Calculated properties

At the HSE06 ΔSCF level, an N atom (bonded to 1 Si at 1.70 Å and 3 Ga at 2.02 to 2.08 Å; bonded to the added Si; 1.5 Å into the GaN from the interface at the Ga face (0001) of GaN) at a Ga dangling bond (backed by three N) with Si in place of the Ga (charge +2; 1.4 Å into the GaN from the interface at the Ga face (0001) of GaN) in a stack of Al$_2$SiO$_5$-on-GaN heterostructure with (0001) substrate orientation (remark: atoms' shifts narrowly missed their lab check; one small model of the interface) shows a core-level N 1s binding-energy shift (relative to the mean line inside the GaN without the defect) of 1.78 eV. At the PBEsol at r²SCAN's lattice level, the $\mathrm{P_{N}}$–$\mathrm{Be_{Ga}}$ complex in gallium nitride (charge 0, Cs symmetry, local vibrational mode: the 3rd highest of 6, mostly of atoms other than the defect's Be, in a phonon gap) (remark: its lab check passed, but had no case like this) shows a harmonic wavenumber of 431 cm-1. At the PBEsol level, the band of the Si-O stretch of OH bonded to In and Si (one mode per cell) at the reacting site after the step O-H* + InMe3 → O-InMe2* + CH4 on α-cristobalite SiO$_2$(101) with a single-silanol density of 4.9 nm⁻² (supercell cross-section 1.6 nm²) (remark: not checked against measurements; the product may have lower forms) shows an infrared intensity (per cell, field normal to the surface) of 55 km/mol. According to ωB97M-V/SMD//B3LYP-D4, the aqueous HF etching step breaking the Si-O bond of SiH(CH$_3$)$_2$-OSiH$_3$ (silylated oxide or low-k film cluster model) (associative pathway, 3 additional explicit waters, etchant concentration 1 mol/L) (remark: this method missed its lab check) has an electronic energy of the reactant complex relative to the separated reactants of -20.8 kJ/mol, an electronic energy of the first transition state relative to the separated reactants (Si-F forms and 2 H transfers) of 26.2 kJ/mol, an electronic energy of the intermediate relative to the separated reactants (adduct) of 22.3 kJ/mol, an electronic energy of the second transition state relative to the separated reactants (Si-O breaks and 2 H transfers) of 29.0 kJ/mol and an electronic energy of the product complex relative to the separated reactants of -31.7 kJ/mol.